Simulation summary

compound  case  theory  remark  Si 2p core-level shift in the initial-state approximation, with respect to the same atom in the absence of the defect [eV]  final-state (screening) contribution to the Si 2p binding energy shift relative to the same atom in the defect-free structure [eV]
HfO$_{2}$/SiO$_{2}$ on strained Si$_{0.75}$Ge$_{0.25}$(001) with the in-plane lattice constant of Si  Si atom (bonded to 2 H at 1.48 to 1.49 Å, 1 O at 1.64 Å and 1 Ge at 2.38 Å; bonded to the added H; 0.2 Å into the amorphous SiO2 from the Si0.75Ge0.25/SiO2 interface at the channel's lower face) at interstitial H (charge 0; spin moment 1 μB; 1.4 Å into the amorphous SiO2 from the Si0.75Ge0.25/SiO2 interface at the channel's lower face) in a stack  PBEsol ΔSCF on HSE06 geometries  atoms' shifts narrowly missed their lab check; one small model of the interface; the alloy is an ordered stand-in; the frozen core made Si's shifts 12% too large in test molecules  -0.14  0.19